a-HfO₂ (6.7 OH/nm²), reaction O-H* + MoO2Cl2 → O-MoO2Cl* + HCl at a full inhibitor layer of trimethoxy(propyl)silane (bound by Si(nPr)(OMe)3 + H* → SiC5H13O2* + CH4O; 2.5 per nm²), less one molecule per cell,, 1.19 nm² cell, gas at 10 Pa / transition-state theory on rev-vdW-DF2//r²SCAN+rVV10 (remark: not checked against measurements; an unconfirmed saddle; one patch of a glass that a learned potential made; the separated products may be too high; with estimated vibrations) / log10 of net reaction events per site per second at 250 °C, disregarding competing reactions 4.2 / log10 of net reaction events per site per second at 400 °C, disregarding competing reactions 3.9 / log10 of net reaction events per site per second at 550 °C, disregarding competing reactions 3.4
bare W(110), reaction [S]* + Mo(PhEt)2 → [S]Mo(PhEt)* + PhEt (Mo(PhEt)2 = bis(ethylbenzene)molybdenum) at a full inhibitor layer of butanethiol (bound by BuSH → C4H9* + S* + ½ H2; 2.7 per nm²), 1.48 nm² cell, gas at 10 Pa / transition-state theory on optB88-vdW//r²SCAN+rVV10 (remark: not checked against measurements; a structure isn't fully relaxed; from a constrained structure, not a true saddle; with estimated vibrations) / log10 of net reaction events per site per second at 150 °C, disregarding competing reactions -15.0 / log10 of net reaction events per site per second at 250 °C, disregarding competing reactions -12.7 / log10 of net reaction events per site per second at 350 °C, disregarding competing reactions -11.1
clean TiN (100) facet, reaction BuCN → C5H8N* + H* (by C-H scission, with the H going to the surface's N; BuCN = pentanenitrile), 1.16 nm² cell, gas at 10 Pa / transition-state theory on r²SCAN+rVV10 (remark: this method missed its lab check on sticking probabilities; the product can fall back, so it assumes a further step that takes 1 s; with estimated vibrations) / log10 of net reaction events per site per second at 150 °C, disregarding competing reactions -8.0 / log10 of net reaction events per site per second at 250 °C, disregarding competing reactions -9.3 / log10 of net reaction events per site per second at 350 °C, disregarding competing reactions -10.1 / log10 of net reaction events per site per second at 450 °C, disregarding competing reactions -10.6
a-Al₂O₃ (7.2 OH/nm²), reaction O-H* + MoCl5 → O-MoCl4* + HCl at a full inhibitor layer of ethanol (bound by EtOH + OH* → C2H5O* + H2O; 5.4 per nm²), 1.11 nm² cell, gas at 10 Pa / transition-state theory on HSE06-D3(BJ)//r²SCAN+rVV10 (remark: not checked against measurements; from a constrained structure, not a true saddle; one patch of a glass that a learned potential made; the slab has a lower form; with estimated vibrations) / log10 of net reaction events per site per second at 250 °C, disregarding competing reactions -13.2 / log10 of net reaction events per site per second at 400 °C, disregarding competing reactions -10.8 / log10 of net reaction events per site per second at 550 °C, disregarding competing reactions -9.2
Si(100)-(2×1):Cl with one Cl per dimer atom, reaction BuSH → SBu* + H* (by S-H scission, opening one of the surface's Si-Si bonds; BuSH = butanethiol), 1.18 nm² cell, gas at 10 Pa / transition-state theory on r²SCAN+rVV10 (remark: this method missed its lab check on sticking probabilities; the product can fall back, so it assumes a further step that takes 1 s; with estimated vibrations) / log10 of net reaction events per site per second at 150 °C, disregarding competing reactions -15.9 / log10 of net reaction events per site per second at 250 °C, disregarding competing reactions -15.3 / log10 of net reaction events per site per second at 350 °C, disregarding competing reactions -15.2 / log10 of net reaction events per site per second at 450 °C, disregarding competing reactions -15.1
bare Mo(110), reaction [C2H5O]* + Mo(PhEt)2 → [C2H5O]Mo(PhEt)* + PhEt (Mo(PhEt)2 = bis(ethylbenzene)molybdenum) at a full inhibitor layer of ethanol (bound by EtOH → C2H5O* + ½ H2; 5.9 per nm²), 1.54 nm² cell, gas at 10 Pa / transition-state theory on optB88-vdW//r²SCAN+rVV10 (remark: not checked against measurements; from a constrained structure, not a true saddle; the final products' energy is unknown; with estimated vibrations) / log10 of net reaction events per site per second at 150 °C, disregarding competing reactions -40.9 / log10 of net reaction events per site per second at 250 °C, disregarding competing reactions -33.5 / log10 of net reaction events per site per second at 350 °C, disregarding competing reactions -28.4
bare Ru(0001), reaction Ru(C6H6)(chd) → C12H13Ru* + H* (by C-H scission; Ru(C6H6)(chd) = (benzene)(1,3-cyclohexadiene)ruthenium) at a full inhibitor layer of acetylacetone (enol) (bound by Hacac → C5H7O2* + ½ H2; 2.5 per nm²), less one molecule per cell,, 1.57 nm² cell, gas at 10 Pa / transition-state theory on optB88-vdW//r²SCAN+rVV10 (remark: not checked against measurements; a spectator ligand has slipped on or left its metal; assumes that the H is carried off; its electronic state is in doubt; with estimated vibrations) / log10 of net reaction events per site per second at 150 °C, disregarding competing reactions 0.6 / log10 of net reaction events per site per second at 250 °C, disregarding competing reactions 0.2 / log10 of net reaction events per site per second at 350 °C, disregarding competing reactions 0.0
a-SiO₂ (4.1 OH/nm²), reaction O-H* + HfCp2Cl2 → O-Hf(C5H5)Cl2* + CpH (HfCp2Cl2 = dichlorobis(cyclopentadienyl)hafnium), 1.45 nm² cell, gas at 10 Pa / transition-state theory on r²SCAN+rVV10 (remark: this method missed its lab check on sticking probabilities; a higher saddle may lie on the way; includes a surface proton's move; one patch of a glass that a learned potential made; the adsorbed and transition states count from slightly different forms of the surface; the slab has a lower form; with estimated vibrations) / log10 of net reaction events per site per second at 150 °C, disregarding competing reactions -3.8 / log10 of net reaction events per site per second at 250 °C, disregarding competing reactions -3.4 / log10 of net reaction events per site per second at 350 °C, disregarding competing reactions -3.4 / log10 of net reaction events per site per second at 450 °C, disregarding competing reactions -3.3
amorphous Si3N4 with 4.3 NH2 and 4.3 NH per nm², reaction BuSH → SBu* + H* (by S-H scission, opening one of the surface's Si-N bonds; BuSH = butanethiol), 1.16 nm² cell, gas at 10 Pa / transition-state theory on r²SCAN+rVV10 (remark: this method missed its lab check on sticking probabilities; its edge-sharing tetrahedra may be unusually reactive; one patch of a glass that a learned potential made; the product can fall back, so it assumes a further step that takes 1 s; the slab has a lower form; with estimated vibrations) / log10 of net reaction events per site per second at 150 °C, disregarding competing reactions -6.9 / log10 of net reaction events per site per second at 250 °C, disregarding competing reactions -8.3 / log10 of net reaction events per site per second at 350 °C, disregarding competing reactions -9.3 / log10 of net reaction events per site per second at 450 °C, disregarding competing reactions -9.9
a-TiO₂ (4.1 OH/nm²), reaction O-H* + MoCl5 → O-MoCl4* + HCl at a full inhibitor layer of acetylacetone (enol) (bound by Hacac + OH* → C5H7O2* + H2O; 2.0 per nm²), 1.46 nm² cell, gas at 10 Pa / transition-state theory on optB88-vdW//r²SCAN+rVV10 (remark: not checked against measurements; one patch of a glass that a learned potential made; with estimated vibrations) / log10 of net reaction events per site per second at 250 °C, disregarding competing reactions 4.1 / log10 of net reaction events per site per second at 400 °C, disregarding competing reactions 3.9 / log10 of net reaction events per site per second at 550 °C, disregarding competing reactions 3.4
clean (111) surface of copper, reaction Hf(NMe2)4 → Hf(NMe2)3* + NMe2* (Hf(NMe2)4 = tetrakis(dimethylamido)hafnium) at a full inhibitor layer of 2,2,6,6-tetramethyl-3,5-heptanedione (enol) (bound by Hthd → C11H19O2* + ½ H2; 1.3 per nm²), 1.48 nm² cell, gas at 10 Pa / transition-state theory on r²SCAN+rVV10 (remark: not checked against measurements; no saddle was found; the inhibitors move aside, over an unknown barrier; the product can fall back, so it assumes a further step that takes 1 s; the products lie above the transition state; with estimated vibrations) / log10 of net reaction events per site per second at 150 °C, disregarding competing reactions -23.4 / log10 of net reaction events per site per second at 250 °C, disregarding competing reactions -22.4 / log10 of net reaction events per site per second at 350 °C, disregarding competing reactions -21.8